As measured, TaB2 (hexagonal, P6/mmm) has a formation enthalpy of -52 kcal/mol. When TaB2 (P6_3/mmc, no. 194) is calculated with DFT (r2SCAN), the formation enthalpy is -0.71 eV/atom. When Zr5Ge3C (P6_3/mcm, no. 193) is calculated with DFT (PBE), the formation enthalpy is -0.88 eV/atom. We ran r²SCAN+rVV10 on Cu3MgBr5 (P1, no. 1) and found that its formation enthalpy is -0.73 eV/atom. When CuHgSCl (Pbam) is calculated with r²SCAN+rVV10, the formation enthalpy is -0.52 eV/atom. When TiMn5Cu3Sn (Cm, no. 8) is calculated with r²SCAN+rVV10, the formation enthalpy is -0.07 eV/atom. We ran r²SCAN+rVV10 on Tl5Nb2S4Cl9 (Immm, no. 71) and found that its formation enthalpy is -1.26 eV/atom. When GdNiSi2 (Cmcm, no. 63) is calculated with DFT (r2SCAN), the formation enthalpy is -0.85 eV/atom. When Na2Pb3 (P4_132, no. 213) is calculated with DFT (r2SCAN), the formation enthalpy is -0.16 eV/atom. When CaMnVTe3 (P-6m2, no. 187) is calculated with r²SCAN+rVV10, the formation enthalpy is -1.00 eV/atom. When MgPdSi2S6 (C2/m) is calculated with optB86b-vdW, the formation enthalpy is -0.74 eV/atom. Experimentally, PtO2 (phase not stated) has a formation enthalpy of -134 kJ/mol (298 K). We ran HSE06+D3 on PtO2 (I41/amd) and found that its formation enthalpy is -0.11 eV/atom. We ran r²SCAN+rVV10 on NaCu2InI6 (C2, no. 5) and found that its formation enthalpy is -0.59 eV/atom. When Ti4MoAl3 (Im-3m, no. 229) is calculated with DFT (PBE), the formation enthalpy is -0.32 eV/atom. When beta-Ni2P2O7 is calculated with r²SCAN+rVV10, the formation enthalpy is -2.02 eV/atom. We ran DFT (r2SCAN) on BaAc2S4 (I-42d, no. 122) and found that its formation enthalpy is -2.53 eV/atom. As measured, PbI2 (P-3m1) has a formation enthalpy of -41.9 kcal/mol, or -0.606 eV/atom (298 K). When PbI2 (Cmce, no. 64) is calculated with DFT (PBE), the formation enthalpy is -0.67 eV/atom. We ran DFT (PBE) on ScNiBe2 (Cmcm, no. 63) and found that its formation enthalpy is -0.26 eV/atom. We ran DFT (r2SCAN) on La4Pt2CdAs3 (P3m1) and found that its formation enthalpy is -1.36 eV/atom. We ran DFT (r2SCAN) on Li5Mn3O8 (P1, no. 1) and found that its formation enthalpy is -2.22 eV/atom. We ran r²SCAN+D4 on H4P3O2Cl7 (P1, no. 1) and found that its formation enthalpy is -0.85 eV/atom. Experiment gives SbSI (phase not stated) a formation enthalpy of -25.4 kcal/mol, or -0.367 eV/atom (vapour pressure measurement). We ran r²SCAN+D4 on paraelectric SbSI and found that its formation enthalpy is -0.37 eV/atom. We ran DFT (PBE) on SrPt4Sn2 (I4/mcm, no. 140) and found that its formation enthalpy is -0.61 eV/atom. Measurements on Na2ZnO2 (phase not stated) find a formation enthalpy of -188 kcal/mol (298 K). When Na2ZnO2 (Pbcn, no. 60) is calculated with DFT (r2SCAN), the formation enthalpy is -1.54 eV/atom. When ThCoGa (P-62m, no. 189) (nonmagnetic calculation) is calculated with DFT (r2SCAN), the formation enthalpy is -0.44 eV/atom.